DFT results

With r2SCAN+rVV10, we obtain for C$_{14}$H$_{14}$BrN in P-1 a C 2p electron count per atom (filled states) of 2.8, a VBM-referenced center of mass of the occupied C 2p partial DOS of -4.56 eV, a H 1s electron count per atom (filled states) of 0.7, a VBM-referenced center of mass of the occupied H 1s partial DOS of -5.26 eV, a N 2p electron count per atom (filled states) of 3.5 and a VBM-referenced center of mass of the occupied N 2p partial DOS of -2.67 eV.